DFT results

DFT (r2SCAN) run on tetragonal Fe8H (space group I-4m2) finished: total magnetic moment per atom = 2.31 μ_B/atom
DFT (r2SCAN) run on tetragonal Li4RhH5 (space group I4/mmm) finished: total magnetic moment per atom = 0.00 μ_B/atom
DFT (PBE) run on SmTeI (space group Pmmn) (remark: 4f moments left out) finished: total magnetic moment per atom = 0.00 μ_B/atom
DFT (r2SCAN) run on NaAu2Sn (space group Cmcm) finished: total magnetic moment per atom = 0.00 μ_B/atom